- reduced-density amorphous InGaZnO4 (ρ = 5.53 g cm⁻³), Ga atom (bonded to 4 O at 1.83 to 1.88 Å), defect-free, melt-quenched sample 4: LAK on r²SCAN geometries (remark: such values missed their lab check; a learned potential made the glass) ⁷¹Ga quadrupolar coupling constant C_Q 10.0 MHz
- a-Ga2O3, Ga atom (bonded to 5 O; 3.42 Å from the defect) at interstitial H (charge -1; as H on metal; nearest metals Ga at 1.7 Å, Ga at 1.8 Å, Ga at 2.6 Å, Ga at 3.2 Å and Ga at 3.4 Å): HSE06 on r²SCAN geometries (remark: such values missed their lab check; a learned potential made the glass; usually not the lowest form at this charge; the sign means little, as η is near 1) ⁷¹Ga quadrupolar coupling constant C_Q 13.9 MHz